DFT results

1. Fe4GeO8 [C2/m]: r2SCAN+U m*_DOS (electrons) 13 m_e, N_C (300 K) 1.2e+21 cm^-3, energy distance to the next-lowest conduction band with the same spin orientation 0.00 eV, m_h* 5.6 m_e, valence band DOS mass 9.5 m_e, effective density of states for holes at room temperature 7.3e+20 cm^-3
2. Ba8Au2Sb [Cm]: r2SCAN distance between the nearest barium and gold atoms 3.25 Å, distance between the nearest barium and antimony atoms 3.48 Å
3. C10H10AgN3O5 [P-1]: r2SCAN+rVV10 V/N 10 Å³ per atom
4. K2SeO4 [Pnma]: r2SCAN band gap pressure coefficient 97.0 meV/GPa, calculated volume deformation potential of the band gap a_V -2.77 eV, calculated a_V (lowest direct gap) -2.77 eV, bulk modulus of elasticity 28.6 GPa
5. ZrCo5P2 [Immm]: r2SCAN volume dependence of the magnetic moment, ∂ln m/∂ln V 13.9, bulk modulus of elasticity 213 GPa
6. Zn3Cr4(PO4)6 [P-1]: r2SCAN+U B_0 145 GPa
7. Sc2Mg3 [R-3m]: r2SCAN J_s 0.083 T, P(E_F) -5 %
8. GdRh3 [P63/mmc]: r2SCAN net magnetic moment μ 1.7 μB/atom